Calculated properties

At the HSE06 level, interstitial Ru in diamond cubic Si (Fd-3m) (charge 0, spin 1, about Td symmetry, nucleus: Si with 4 Si at 2.35 to 2.39 Å and 1 Ru at 2.74 Å, 2.74 Å from the atom with the most spin, mean of 6 alike) (remark: the isotropic part lacks core polarization) shows a ²⁹Si isotropic hf coupling (Axx + Ayy + Azz)/3 of -0.80 MHz and a ²⁹Si dipolar hyperfine coupling T (A∥ = a_iso + 2T) of 0.47 MHz.